Calculated properties

Crystal  Case  Functional  Remark  Harmonic wavenumber [cm-1]
amorphous SiO2 with 4.1 OH per nm²  band of the symmetric C-H stretch of CH3 bonded to O (the higher in wavenumber of 2 such; one mode per cell) at the reacting site after the step O-H* + O-Hf(OMe)3* → (O)2Hf(OMe)2* + MeOH (earlier: Hf(OMe)4 monomer binds at O-H and loses OMe as MeOH), 1.5 nm² cell  PBEsol  such values missed their lab check in r2SCAN+rVV10; one small patch, and a learned potential made the glass; the product may have lower forms  2921